Simulation summary

When Zr2GeSiO8 (space group P-4m2) is calculated with DFT (PBEsol), the ΔE$_f$ is -2.8 eV atom⁻¹.
We ran DFT (PBE) on Ga1 Nd1 Ni2 (space group Pnma) and found that its ΔE$_f$ is -0.5 eV atom⁻¹.
We ran DFT-LDA on MgZnSn2O6 (space group R3) and found that its ΔE$_f$ is -2.2 eV atom⁻¹.
When La1 Sr1 (space group P$\bar{6}$m2) is calculated with MS2 (remark: doubtful: it includes the strain energy of another functional's geometry), the ΔE$_f$ is 0.2 eV atom⁻¹.
When F6 Fe1 Zn2 (space group P4$_2$/mnm) is calculated with PBE+U, the ΔE$_f$ is -2.6 eV atom⁻¹.
When Cl1 N1 Rb4 (space group C2/m) is calculated with DFT (PBE) (remark: doubtful: it includes the strain energy of another functional's geometry), the ΔE$_f$ is -0.3 eV atom⁻¹.
We ran r2SCAN+rVV10 on C5 Ge1 Si6 (space group P3m1) and found that its ΔE$_f$ is -0.1 eV atom⁻¹.
We ran DFT (r2SCAN) on Al1 Ga2 Sb3 (space group Cm) (Cm order) and found that its ΔE$_f$ is -0.2 eV atom⁻¹.
We ran DFT (r2SCAN) on ordered Zr$_{0.5}$Ti$_{0.5}$Si (space group Cmmm) (remark: doubtful: it includes the strain energy of another functional's geometry) and found that its ΔE$_f$ is -0.5 eV atom⁻¹.
We ran DFT (PBE) on In4 Mn5 Ni10 Sb1 (space group R$\bar{3}$m) and found that its ΔE$_f$ is -0.1 eV atom⁻¹.
We ran SevenNet-l3i5 (machine-learned potential) on an isolated sheet of Hf1 Mo1 S4 and found that its ΔE$_f$ is -1.1 eV atom⁻¹.
When ordered GaTe$_{0.5}$Se$_{0.25}$S$_{0.25}$ (space group P3m1) is calculated with PET-MAD-S 1.6+D3(BJ) (machine-learned potential), the ΔE$_f$ is -0.6 eV atom⁻¹.
We ran r2SCAN+rVV10 on Pt3 S2 Se4 (space group C2/m) (remark: doubtful: it includes the strain energy of another functional's geometry) and found that its ΔE$_f$ is -0.4 eV atom⁻¹.
When C1 Hf1 Ti1 W1 (space group P$\bar{6}$m2) is calculated with DFT (r2SCAN), the ΔE$_f$ is -0.3 eV atom⁻¹.
When Mo1 Se2 Ta1 Te2 (space group P3m1) is calculated with PBE+D3(BJ), the ΔE$_f$ is -0.5 eV atom⁻¹.
We ran PBE+D3(BJ) on Mo2 Re1 S8 W1 (space group P$\bar{6}$m2) and found that its ΔE$_f$ is -0.8 eV atom⁻¹.
We ran PBE+D3 on caesium lead chloride (space group Amm2) and found that its ΔE$_f$ is -1.7 eV atom⁻¹.
We ran DFT (PBEsol) on Ge2 Si2 Ti1 W1 (space group C2) and found that its ΔE$_f$ is -0.4 eV atom⁻¹.
When Al1 La2 O6 Ru1 (space group Fm$\bar{3}$m) is calculated with DFT (PBE) (remark: doubtful: it includes the strain energy of another functional's geometry), the ΔE$_f$ is -2.7 eV atom⁻¹.
We ran vdW-DF-C09 on Al2 F9 Ga1 (space group P4/mmm) (remark: doubtful: it includes the strain energy of another functional's geometry) and found that its ΔE$_f$ is -3.3 eV atom⁻¹.
We ran DFT-LDA on C1 Ge3 O8 (space group C2) (remark: doubtful: it includes the strain energy of another functional's geometry) and found that its ΔE$_f$ is -1.7 eV atom⁻¹.
We ran DFT (PBEsol) on ordered Mg$_{0.25}$Cd$_{0.25}$Zn$_{0.5}$S (space group P3m1) and found that its ΔE$_f$ is -0.9 eV atom⁻¹.
When HgZn3Te4 (space group P3m1) is calculated with DFT (r2SCAN), the ΔE$_f$ is -0.4 eV atom⁻¹.
We ran PET-OMAD-S (machine-learned potential) on a sheet of HfSnSe4 and found that its ΔE$_f$ is -0.8 eV atom⁻¹.
When Ba1 O6 Sc2 Ti1 (space group Imm2) is calculated with DFT (PBEsol), the ΔE$_f$ is -3.3 eV atom⁻¹.
We ran MACE-MPA-0 (machine-learned potential) on Mg2CdZn2O5 (space group Imm2) and found that its ΔE$_f$ is -1.9 eV atom⁻¹.
We ran DFT-LDA on ordered Sr$_{0.5}$Ca$_{0.5}$TaO$_3$ (space group Imm2) and found that its ΔE$_f$ is -3.3 eV atom⁻¹.
We ran DFT (PBE) on Co2 Dy1 P2 Sm2 (space group Pbcm) and found that its ΔE$_f$ is -0.8 eV atom⁻¹.
We ran MACE-MPA-0 (machine-learned potential) on Al6 As6 Ga1 Sb1 (space group R3m) and found that its ΔE$_f$ is -0.4 eV atom⁻¹.
We ran PW91 on Li2TaNbO6 (space group R-3) (remark: doubtful: it includes the strain energy of another functional's geometry) and found that its ΔE$_f$ is -2.7 eV atom⁻¹.
When As1 Cl4 Cs1 (space group Cmmm) is calculated with DFT (PBEsol), the ΔE$_f$ is -1.1 eV atom⁻¹.
We ran DFT-LDA on AgH4InO4 (space group P2/m) (remark: doubtful: it includes the strain energy of another functional's geometry) and found that its ΔE$_f$ is -1.1 eV atom⁻¹.